Simulation summary

1. individual nickel atom adsorbed on the (110) surface of copper under an equibiaxial compressive strain of 1.5%: transition-state theory on RPBE with r2SCAN+rVV10's prefactor (remark: not checked against measurements; the prefactor is assumed, and may be tenfold off) rate constant k_ex(25 °C) per path for exchange with a surface atom 3.8e+08 s⁻¹, rate constant k_ex(100 °C) per path for exchange with a surface atom 2.6e+09 s⁻¹, rate constant k_ex(250 °C) per path for exchange with a surface atom 2.3e+10 s⁻¹, rate constant k_ex(400 °C) per path for exchange with a surface atom 7.6e+10 s⁻¹
2. Cu monomer on Al(111) with a quarter of the first-layer atoms replaced by Ru: transition-state theory on PBEsol with r2SCAN+rVV10's prefactor (remark: not checked against measurements; the adatom is only metastable, as it can enter the surface; a lower site may have been missed; the adatom is metastable, as it's lower once it enters or rearranges the surface; the adatom is partly embedded, or the surface buckles under it; the added element's arrangement is assumed; the prefactor is assumed, and may be tenfold off; only a scale, as the barrier is under 3 kT) rate constant k_ex(100 °C) per path for exchange with a surface atom 3.1e+11 s⁻¹, rate constant k_ex(250 °C) per path for exchange with a surface atom 6.7e+11 s⁻¹, rate constant k_ex(400 °C) per path for exchange with a surface atom 1e+12 s⁻¹